PdPtGeSi [Pmc21] was studied in MACE-MPA-0 (machine-learned potential), where its K0 equals 146 GPa.